* mono-F-terminated Ge(100)-(2×1) (one F bonded to each dimer atom), etch step (*Ge)GeF3 + Br(g) → *Ge• + GeBrF3(g) (Br• breaking the last Ge-Ge back bond; once the site has reacted with 2 F2), 1.28 nm^2 surface supercell: rev-vdW-DF2//r²SCAN+rVV10 (remark: r2SCAN+rVV10 missed its lab check on barriers; a barrierless path may exist; any barrier to the etchant's arrival is left out; its electronic state is in doubt; other bonds change too; semilocal DFT tends to lower or remove radicals' barriers; the saddle covers only a later part of the step; the saddle covers only part of the step) barrier for the reverse step, starting from the adsorbed products 0.46 eV
* hydroxylated m-HfO2(-111) with 2.3 terminal and 2.3 bridging OH groups per nm², reaction O-GaEt2* + H2O → O-GaEt(OH)* + C2H6 (co-reactant's ligand exchange; following O-H* + GaEt3 → O-GaEt2* + C2H6; the grafted Ga is bonded to one O and one OH of the surface), periodic surface cell, 1.31 nm²: rev-vdW-DF2//r²SCAN+rVV10 (remark: r2SCAN+rVV10 missed its lab check on barriers; a higher saddle may lie on the way; the barrier may be largely the molecule's release from another site; the saddle covers only a later part of the step; the saddle covers only part of the step) ΔE‡_rev (adsorbed products) 1.83 eV